Task: estimate the DFT-PBEsol result for lime (CaO) (+1.6% biaxial strain in the (111) plane).
Answer: energy relative to the unstrained cell 5.145 meV/atom and mean in-plane stress, positive in tension 3.720 GPa

Q: What does DFT-r2SCAN give for NiTiGe in Pnma (-1.5% biaxial strain in the (001) plane)?
A: The energy relative to the unstrained cell is 5.927 meV/atom and the mean in-plane stress, positive in tension is -4.725 GPa.

Q: What does PET-OMat-S (machine-learned potential) give for Heusler InPd2Gd (+2% biaxial strain in the (001) plane)?
A: The energy relative to the unstrained cell is 4.025 meV/atom and the mean in-plane stress, positive in tension is 1.615 GPa.

Q: What does rSCAN give for hexagonal-diamond Ge in P63/mmc (+1.2% biaxial strain in the (11-20) plane)?
A: The energy relative to the unstrained cell is 3.391 meV/atom and the mean in-plane stress, positive in tension is 1.906 GPa.